DFT (r2SCAN) run on Al3As2Sb (space group P3m1), ε_biax = +1.5% in the (10-10) plane, all other strains zero finished: mean NN distance = 2.516 Å, d_min(Al–first shell) = 2.490 Å, maximum distance from Al to its first-shell neighbors = 2.695 Å
DFT (LDA) run on CaSi6 (space group Cmcm), constrained to the BaSi6 lattice finished: mean NN distance = 2.500 Å, mean Ca-site bond distance (CN = 18) = 3.399 Å
DFT (LDA) run on Pd3Ir (space group P-6m2), constrained to the IrRh3 lattice finished: mean NN distance = 2.658 Å, mean Pd-site bond distance (CN = 12) = 2.670 Å
rev-vdW-DF2 run on Mo3TiSe3Te5 (space group P3m1), ε_biax = +3% in the (0001) plane, all other strains zero finished: mean NN distance = 2.671 Å, d_min(Mo–first shell) = 2.594 Å, maximum distance from Mo to its first-shell neighbors = 2.760 Å
DFT (PBE) run on ordered Cd2Ge0.5Si0.5O4 (space group I-4), constrained to the Zn4GeSiO8 lattice finished: mean NN distance = 1.813 Å, mean Cd-site bond distance (CN = 4) = 2.134 Å
DFT (PBE) run on CrPdO2 (space group C2/m), ε_biax = -2.25% in the (010) plane, all other strains zero finished: mean NN distance = 1.957 Å, d_min(Pd–first shell) = 1.979 Å, maximum distance from Pd to its first-shell neighbors = 1.979 Å
DFT (PBEsol) run on ordered LiTa0.5Nb0.5O3 (space group R3), +1.5% shear deformation between [1-100] and [11-20] finished: mean NN distance = 1.928 Å, d_min(O–first shell) = 1.892 Å, maximum distance from O to its first-shell neighbors = 2.294 Å
DFT (r2SCAN) run on ordered Ca0.2Sr0.8 (space group R-3m), constrained to the BaSr4 lattice finished: mean NN distance = 4.280 Å, mean Ca-site bond distance (CN = 12) = 4.292 Å
DFT (PBEsol) run on NbRuO4 (space group Cmmm), constrained to the TaNbO4 lattice finished: mean NN distance = 2.027 Å, mean Ru-site bond distance (CN = 6) = 2.048 Å
DFT (PBEsol) run on AlZnV2 (space group P4/mmm), constrained to the Mn2ZnAl lattice finished: mean NN distance = 2.581 Å, mean V-site bond distance (CN = 12) = 2.627 Å
DFT (PBEsol) run on ordered Ge0.25Si0.75O2 (space group C2/m), ε_biax = +1.5% in the (100) plane, all other strains zero finished: mean NN distance = 1.798 Å, d_min(Si–first shell) = 1.781 Å, maximum distance from Si to its first-shell neighbors = 1.864 Å
PBE+D3(BJ) run on Pt2SnS6 (space group P-31m), ε_biax = +2% in the (0001) plane, all other strains zero finished: mean NN distance = 2.431 Å, d_min(Sn–first shell) = 2.587 Å, maximum distance from Sn to its first-shell neighbors = 2.587 Å
DFT (PBE) run on CuAgGeS3 (space group Cm), constrained to the AgCuGeSe3 lattice finished: mean NN distance = 2.390 Å, mean S-site bond distance (CN = 4) = 2.537 Å
DFT (PBEsol) run on Au4BN2Cl (space group P4/mmm), constrained to the Ag4BN2Cl lattice finished: mean NN distance = 2.001 Å, mean Au-site bond distance (CN = 2) = 2.247 Å
DFT (r2SCAN) run on TiWTa4C6 (space group C2/m), ε_biax = +2.4% in the (100) plane, all other strains zero finished: mean NN distance = 2.235 Å, d_min(W–first shell) = 2.245 Å, maximum distance from W to its first-shell neighbors = 2.278 Å
DFT (PBE) run on Ag4NaBr5 (space group C2/m), ε_biax = +2.4% in the (001) plane, all other strains zero finished: mean NN distance = 2.922 Å, d_min(Ag–first shell) = 2.895 Å, maximum distance from Ag to its first-shell neighbors = 3.030 Å
DFT (PBEsol) run on ZnBe3O3Se (space group Pm), constrained to the Be3ZnO3S lattice finished: mean NN distance = 1.712 Å, mean Se-site bond distance (CN = 4) = 2.195 Å
DFT (PBE) run on NaAu2 (space group Fd-3m), constrained to the Au2Bi lattice finished: mean NN distance = 3.022 Å, mean Na-site bond distance (CN = 16) = 3.388 Å
DFT (PBEsol) run on copper(II) sulphide (space group P6_3/mmc), constrained to the CuSe lattice finished: mean NN distance = 2.285 Å, average S-site bond length (first coordination sphere) = 2.351 Å
DFT (PBE) run on Ba2NbZrO6 (space group P4/mmm), +4.5% shear strain between [110] and [001] finished: mean NN distance = 2.238 Å, d_min(O–first shell) = 2.044 Å, maximum distance from O to its first-shell neighbors = 2.147 Å
DFT (r2SCAN) run on Pb3Ba (space group R-3m), +0.75% shear deformation between [0001] and [11-20] finished: mean NN distance = 3.377 Å, d_min(Ba–first shell) = 3.696 Å, maximum distance from Ba to its first-shell neighbors = 3.773 Å
DFT (PBEsol) run on silver copper selenide (space group P4/nmm), uniaxially strained by +1.5% along [110], zero transverse strain finished: mean NN distance = 2.620 Å, d_min(Ag–first shell) = 2.704 Å, maximum distance from Ag to its first-shell neighbors = 2.933 Å
DFT (r2SCAN) run on ordered MgS0.75Te0.25 (space group Pm), uniaxially strained by +2.25% along [010], zero transverse strain finished: mean NN distance = 2.510 Å, d_min(S–first shell) = 2.452 Å, maximum distance from S to its first-shell neighbors = 2.514 Å
DFT (PBEsol) run on Na2HCl (space group R-3m), +3% biaxial strain in the (0001) plane, other dimensions held finished: mean NN distance = 2.647 Å, d_min(H–first shell) = 2.602 Å, maximum distance from H to its first-shell neighbors = 2.602 Å